ZnSn3O4 (Pmm2, no. 25), V_Sn^{×} (site 1 of 2), 32-atom supercell
functional: r2SCAN+D3(BJ)-ATM
calculated largest gap near E_F: 0.836 eV
calculated E_LUMO − E_HOMO: 0.000 eV

HfSSe, freestanding sheet
functional: HSEsol
calculated largest gap near E_F: 1.497 eV
calculated E_LUMO − E_HOMO: 1.497 eV

GaAl5P2As3Sb (Cm, no. 8), Zn_Al (next to 1 As, 1 P and 2 Sb), x_Zn = 6.67%
functional: r²SCAN
remark: doubtful
calculated largest gap near E_F: 0.948 eV

Mg2PBr (Cm, no. 8), Se_P, -3% biaxial strain in the (11-20) plane (indexed on the ordered cell), 25% Se doping
functional: GGA-PBE
calculated largest gap near E_F: 0.440 eV
calculated E_LUMO − E_HOMO: 0.000 eV